At the r²SCAN+rVV10 level, a Mo atom (in Cl2MoO2; bonded to 2 O and 2 Cl, and to 2 F of the surface) of reacted MoO2Cl2 (turned into Cl2FMoO2 (with F from the slab, on F and Ti)) on fluorine-terminated anatase TiO$_{2}$(101) (5.2 terminal F/nm², 5.2 bridging F/nm²) (coverage 0.86 per nm²) (remark: other products may be lower) shows a shortest Mo-O bond distance of 1.65 Å, a length of the longest molybdenum–oxygen bond of 2.04 Å, a shortest Mo-Cl bond distance of 2.25 Å, a length of the longest molybdenum–chlorine bond of 2.26 Å, a shortest Mo–F bond length to the surface of 1.86 Å and a d$_{max}$(Mo–F_surf) of 2.38 Å.

According to r²SCAN+rVV10, a Mo atom (in ClMoO2; bonded to 2 O and Cl, and to S of the surface) of the adsorbed product of the step S-H* + MoO2Cl2 → S-MoO2Cl* + HCl on Ge(100)-(2×1), with one SH and one H on each dimer, and every SH on the same side of the row (coverage 0.78 per nm²) (remark: the product may have lower forms) has a shortest Mo-O bond distance of 1.68 Å, a length of the longest molybdenum–oxygen bond of 1.71 Å, a molybdenum–chlorine bond length of 2.28 Å, a Mo–S(surf) bond length of 2.26 Å and a height above the topmost non-hydrogen atom of the adsorbate-free surface of 0.1 Å.